Calculated properties

optB88-vdW//rev-vdW-DF2 predicts that SiCl3OCH(CH2N(CH3)2)(CH3)(ad) → dmap(ad) + SiCl3(ad) on the Ni/Si termination of NiSi(111) (dmap: 1-dimethylamino-2-propoxide) (remark: not checked against measurements) has a reaction energy E_rxn, non-interacting separate adsorbates of -0.83 eV.
r²SCAN+rVV10 gives the reaction [C4H9S]* + HfI4 → I* + [C4H9S]HfI3 at a full inhibitor layer of butanethiol (bound by BuSH → C4H9S* + ½ H2; 6.1 per nm²) on Cu(111) (clean surface) (A = 1.48 nm² per cell) (remark: not checked against measurements; a higher saddle may lie on the way; a surface atom is drawn up, over an unknown barrier; an inhibitor lifts off the surface, over an unknown barrier; includes a rearrangement of the surface; the top may be a constrained point on the way into the layer) a transition-state level, with the zero of energy at the separated reactants of 2.44 eV.
PBE0-D3(BJ) on r²SCAN+rVV10 geometries predicts that the reaction Si-N + NH3 → Si-NH2 + H-N of one molecule with one Si-N bond in amorphous SiOCN with 11 at.% H (Si40O40N18C10H14 model) (Si–N scission at a site chosen as representative, 1.77 Å bond, target Si bound to 1 O, 2 N and 1 C, leaving-group N shared by 3 Si with its other bonds at 107° and 122° to the cleaved one) (remark: the same calculation in r2SCAN+rVV10 missed its lab check on reaction energies; the glass is a bond-switching model; other bonds change too) has a reaction energy relative to the gas-phase molecule and the pristine glass (negative = exothermic) of 1.30 eV.
LDA on r²SCAN+rVV10 geometries predicts that a free-standing (110) slab of polar orthorhombic (Pca21) Hf0.5Zr0.5O2 with 8 cation layers (polar axis: c, ordering: alternate Hf/Zr planes, surface substitution: O → NH, count on each face: 3 per 37 Å² cell) (remark: not checked against measurements) has a surface energy γ (mean of both faces, relative to the crystal and free NH3 and H2O at 0 K) of 3.13 J m-2, an E_form referenced to monoclinic P21/c bulk and free molecular NH3 and H2O at 0 K of 943.1 meV per cation, an energy of the parent bulk crystal relative to the bulk monoclinic (P21/c) phase of 43.9 meV per cation and a reaction energy relative to the bare film per O replaced by NH, with NH3 consumed and H2O released (negative if favorable) of 1.032 eV.
optB88-vdW//rev-vdW-DF2 predicts that CO2 dissociation to CO + O on Mo(110) with 7.1 preadsorbed CO per nm² (in-plane cell area 1.12 nm²) (remark: the same calculation in rev-vdW-DF2 missed its lab check on clean surfaces' barriers; no saddle, as the path falls straight to the products) has a maximum energy along the proposed reaction path, relative to the adsorbed reactant of 0.06 eV and a maximum energy along the proposed path relative to the separately adsorbed products of 1.62 eV.
GGA-PBEsol predicts that polar orthorhombic HfO2 with Ce substituting for 12.5% of the cations (zero external stress, one special quasi-random Hf28Ce4O64 cell, domain-wall-free switching with interchange of the spacer and polar layers) (remark: not checked against measurements; another path to the same state is lower) has an energy barrier to polarisation reversal, ΔE_b of 78.8 meV per formula unit.
r²SCAN + Landauer transport predicts that the Σ83 (119)[1-10] symmetric tilt grain boundary in rock-salt HfN (remark: this method missed its lab check on pure metals' clean boundaries; may depend on the cell's size; may not be converged) has a RA product of 1.67 fΩ m², a 1 − T̄ (T̄ = mean electron transmission probability) of 64.3 % and a Landauer conductance per unit area of 0.3851 ×10¹⁵ S/m².
transition-state theory on HSE06-D3(BJ)//r²SCAN+rVV10 predicts that the reaction O-[C3H9Si]* + Hf(NMe2)4 → O-Hf(NMe2)3* + [C3H9Si]NMe2 (Hf(NMe2)4 = tetrakis(dimethylamido)hafnium) at a full inhibitor layer of (dimethylamino)trimethylsilane (bound by SiMe3(NMe2) + H* → SiC3H9* + C2H7N; 2.7 per nm²) on a-WO3 surface (4.1 OH nm⁻²) representing the native oxide of tungsten (cell footprint 1.46 nm², gas pressure set to 10 Pa) (remark: not checked against measurements; a lower path may exist; a surface atom is drawn up, over an unknown barrier; an unconfirmed saddle; one patch of a glass that a learned potential made; with estimated vibrations) has a k_B T² d ln k/dT for the reaction from the adsorbed state at 250 °C of 2.31 eV, a log10 of the forward rate constant from the adsorbed state (s⁻¹) at 250 °C of -12.7, a log10(k_rev/s⁻¹) at 250 °C of 2.7 and a log10 of the reactive uptake coefficient at 250 °C of -25.6.